Simulation summary

crystal & space group & system & functional & remark & result \\
\hline
AgPN₂ & I4̄2d & - & r2SCAN & - & Ag-projected ⟨ωph⟩ 98 cm⁻¹; P-projected ⟨ωph⟩ 549 cm⁻¹; N-projected ⟨ωph⟩ 619 cm⁻¹ \\
TeSe4 & Cc & electrons & HSE06 with spin–orbit coupling & - & S at carrier concentration 1e+18 cm⁻³ and T = 900 K -466 uV/K; S at carrier concentration 1e+19 cm⁻³ and T = 900 K -524 uV/K; S at carrier concentration 1e+20 cm⁻³ and T = 900 K -329 uV/K; S at carrier concentration 1e+21 cm⁻³ and T = 900 K -132 uV/K \\
Be₂GeSiAs₄ & I4̄ & T = 300 K & r2SCAN & - & κph 58 W/mK; lattice thermal conductivity κl in the absence of isotopic disorder 61 W/mK; lattice thermal conductivity of a polycrystal with 100 nm grains 16 W/mK; lattice contribution to the thermal diffusivity 32 mm²/s; volumetric heat capacity at constant volume 1.79 MJ/(m³ K); specific-heat-weighted anharmonic phonon linewidth in percent of frequency 0.27 \\
HgPdP₂O₇ & C2/c & p-type carriers & HSE06 with spin–orbit coupling & The holes are so heavy that they may hop rather than move in bands, which the calculation assumes & S at carrier concentration 1e+18 cm⁻³ and T = 900 K 821 uV/K; S at carrier concentration 1e+19 cm⁻³ and T = 900 K 622 uV/K; S at carrier concentration 1e+20 cm⁻³ and T = 900 K 424 uV/K; S at carrier concentration 1e+21 cm⁻³ and T = 900 K 224 uV/K \\
GaSe2 & P-1 & holes & r2SCAN with spin–orbit coupling & The undoped crystal's own electrons and holes change the coefficient by 10 μV/K or more up to 10¹⁸ per cm³ at 600 K and up to 10¹⁹ at 900 K, and the second set's often at heavier doping and lower temperature too. Those values, of which some even have their sign reversed, hang on the gap, and on giving electrons and holes the same relaxation time. r2SCAN usually makes a gap too narrow. HSE06 gives these bands a gap of 1.34 eV & S at carrier concentration 1e+18 cm⁻³ and T = 900 K -293 uV/K; S at carrier concentration 1e+19 cm⁻³ and T = 900 K 351 uV/K; S at carrier concentration 1e+20 cm⁻³ and T = 900 K 371 uV/K; S at carrier concentration 1e+21 cm⁻³ and T = 900 K 175 uV/K \\
CsIn₃F₁₀ & Pmma & - & r2SCAN & - & calculated band gap Eg 4.69 eV \\
La₂O₂(SeO₃) & Pc & - & r2SCAN & - & ν of the strongest IR band 693 cm⁻¹; highest infrared intensity among the vibrational modes 596 km/mol; infrared intensity sum 6090 km/mol; wavenumber of the highest-lying longitudinal polar phonon 828 cm⁻¹ \\
CaAl₂Si₆O₁₆ & P1 & - & r2SCAN & signs depend on the cell's orientation & SHG coefficient d12 -0.04 pm/V; SHG coefficient d33 0.01 pm/V; SHG coefficient d32 0.01 pm/V; SHG coefficient d14 0.00 pm/V \\
MgSn(PO₄)₂ & C2/m & negative charge carriers (e⁻) & HSE06 with spin–orbit coupling & - & S at carrier concentration 1e+18 cm⁻³ and T = 900 K -565 uV/K; S at carrier concentration 1e+19 cm⁻³ and T = 900 K -368 uV/K; S at carrier concentration 1e+20 cm⁻³ and T = 900 K -183 uV/K; S at carrier concentration 1e+21 cm⁻³ and T = 900 K -61 uV/K \\
YAgTe₂ & P4̄2₁m & - & r2SCAN & - & refractive index for light polarized perpendicular to the c axis 3.167; refractive index for light polarized along the c axis 3.025 \\
La2OTe2 & Ibam & - & r2SCAN with spin–orbit coupling & The undoped crystal's own electrons and holes change the coefficient by 10 μV/K or more up to 10¹⁸ per cm³ at 600 K and up to 10¹⁹ at 900 K, and the second set's often at heavier doping and lower temperature too. Those values, of which some even have their sign reversed, hang on the gap, and on giving electrons and holes the same relaxation time. r2SCAN usually makes a gap too narrow. HSE06 gives these bands a gap of 0.59 eV & undoped a-axis Seebeck coefficient at 300 K 145 uV/K; undoped a-axis Seebeck coefficient at 600 K 57 uV/K; undoped a-axis Seebeck coefficient at 900 K 31 uV/K; Seebeck coefficient Sb of the undoped material at 300 K -404 uV/K; Seebeck coefficient Sb of the undoped material at 600 K -258 uV/K; Seebeck coefficient Sb of the undoped material at 900 K -209 uV/K \\
scheelite-type RbReO₄ & - & negative charge carriers (e⁻) & HSE06 with spin–orbit coupling & - & S at carrier concentration 1e+18 cm⁻³ and T = 600 K -738 uV/K; S at carrier concentration 1e+19 cm⁻³ and T = 600 K -540 uV/K; S at carrier concentration 1e+20 cm⁻³ and T = 600 K -344 uV/K; S at carrier concentration 1e+21 cm⁻³ and T = 600 K -166 uV/K \\
WMo3Se2S6 & P-6m2 & - & r2SCAN & - & refractive index for light polarized perpendicular to the c axis 3.845; refractive index for light polarized along the c axis 2.442 \\
Eu₃GaO₆ & Cmc2₁ & - & r2SCAN and HSE06 & - & maximum thickness-shear electromechanical coupling coefficient k² 0.5 %; thin-film piezo coefficient e31f (max.) 0.27 C m⁻²; maximum energy harvesting figure of merit 0.65 GPa \\
AgAuF₇ & Pnma & - & r2SCAN & has imaginary modes; without LO-TO splitting & highest-frequency Γ mode without LO–TO splitting 655 cm⁻¹ \\
Sr5TeSe4 & I4/m & at 300 K & r2SCAN+rVV10 & - & median mean free path of heat-carrying phonons 34 nm; median heat-carrier speed 2.1 km s⁻¹; median phonon scattering time for heat-carrying modes 16 ps \\
CuCo₂(AsO₄)₂ & P1̄ & - & r2SCAN+U and HSE06 & - & ε(0) 7.3 \\
Mn(N₂H₅)₂(SO₄)₂ & P1̄ & - & r2SCAN+U+rVV10 & - & rms displacement u_rms of H along [100] at T = 298 K 0.182 Å; √⟨u_b²⟩ of H at 298 K 0.186 Å; rms displacement of H along c at 298 K 0.187 Å; rms displacement u_rms of S along [100] at T = 298 K 0.091 Å; √⟨u_b²⟩ of S at 298 K 0.105 Å; rms displacement of S along c at 298 K 0.108 Å \\
Sn3IrS8 & C2/m & at 300 K & r2SCAN+rVV10 & - & cubic force at classical thermal amplitudes (% of harmonic) 17; percentage contribution of four-phonon processes to the scattering of heat-carrying phonons 5; coherences' conductivity κC as a percentage of total lattice thermal conductivity 2 \\
La₂CuSnO₆ & P2₁/m & T = 300 K & r2SCAN & - & phonon frequency at which cumulative κ_lat reaches 50% of the total 47 cm⁻¹; phonon frequency at which cumulative κ_lat reaches 90% of the total 216 cm⁻¹ \\
Zn₃TeO₆ & R3 & - & r2SCAN & - & C11 290 GPa; C12 160 GPa; C13 103 GPa; C33 242 GPa; C44 38.8 GPa; C14 17.4 GPa \\
BaSrMgSi₂O₇ & P2₁ & negative charge carriers (e⁻) & HSE06 with spin–orbit coupling & - & S at carrier concentration 1e+18 cm⁻³ and T = 300 K -392 uV/K; S at carrier concentration 1e+19 cm⁻³ and T = 300 K -203 uV/K; S at carrier concentration 1e+20 cm⁻³ and T = 300 K -63 uV/K \\
baddeleyite-type TiO₂ & P2₁/c & negative charge carriers (e⁻) & r2SCAN with spin–orbit coupling & - & S at carrier concentration 1e+18 cm⁻³ and T = 300 K -756 uV/K; S at carrier concentration 1e+19 cm⁻³ and T = 300 K -558 uV/K; S at carrier concentration 1e+20 cm⁻³ and T = 300 K -362 uV/K; S at carrier concentration 1e+21 cm⁻³ and T = 300 K -179 uV/K \\
InAlP₂S₈ & P222 & - & r2SCAN and r2SCAN+rVV10 & signs depend on the cell's orientation & r41 (electronic contribution) -0.75 pm/V; r52 (electronic contribution) -0.78 pm/V; r63 (electronic contribution) -0.69 pm/V \\
Ag4Bi3InS8 & R-3m & electrons & r2SCAN with spin–orbit coupling & The undoped crystal's own electrons and holes change the coefficient by 10 μV/K or more up to 10²⁰ per cm³ at 300 K, up to 10²⁰ at 600 K and up to 10²⁰ at 900 K, and the second set's often at heavier doping and lower temperature too. Those values, of which some even have their sign reversed, hang on the overlap, and on giving electrons and holes the same relaxation time. r2SCAN can close a real gap. HSE06 gives these bands a gap of 0.06 eV & S at carrier concentration 1e+18 cm⁻³ and T = 900 K 51 uV/K; S at carrier concentration 1e+19 cm⁻³ and T = 900 K 46 uV/K; S at carrier concentration 1e+20 cm⁻³ and T = 900 K 0 uV/K \\
BaSbO(BO₃) & Pnma & negative charge carriers (e⁻) & r2SCAN with spin–orbit coupling & - & max. power factor/τ (Seebeck magnitude ≥ 100 μV/K, T = 300 K) 7.6 ×10¹⁰ W/(m K² s) \\
W₂C & Pbcn & - & r2SCAN & - & transition temperature Tc calculated with μ* set to 0.10 8.6 K; transition temperature Tc calculated with μ* set to 0.16 5.1 K \\
cubic RuTe₂ & - & - & r2SCAN & - & ν of the strongest IR band 229 cm⁻¹; highest infrared intensity among the vibrational modes 952 km/mol; infrared intensity sum 1166 km/mol; wavenumber of the highest-lying longitudinal polar phonon 260 cm⁻¹ \\
C₃H₃F₃NNaO₃S & Pnma & - & r2SCAN+rVV10 & - & Na-projected ⟨ωph⟩ 181 cm⁻¹; C-projected ⟨ωph⟩ 817 cm⁻¹; O-projected ⟨ωph⟩ 499 cm⁻¹; N-projected ⟨ωph⟩ 523 cm⁻¹; H-projected ⟨ωph⟩ 1607 cm⁻¹; S-projected ⟨ωph⟩ 671 cm⁻¹ \\
Cs₂UO₄ & I4/mmm & - & HSE06 & - & high-frequency relative permittivity 3.51; n 1.87; birefringence Δn 0.133; normal-incidence reflectance below the band gap 0.093; electronic polarizability 15.8 Å³ per formula unit \\
Sr₂Bi₂O₇ & Imma & - & r2SCAN & - & average self-force constant of Sr 101 N/m; average self-force constant of Bi 446 N/m; average self-force constant of O 162 N/m \\
HoRu3B2 & P6/mmm & - & r2SCAN & - & plasma energy ħω_p 4.6 eV; Fermi velocity vF (rms) 0.42 ×10⁶ m/s; N(EF) for both spins 0.58 per eV per atom; Eliashberg coupling constant λ 0.73; λtr 0.80; phonon energy ħω where cumulative λtr(ω) reaches λtr/2 15 meV \\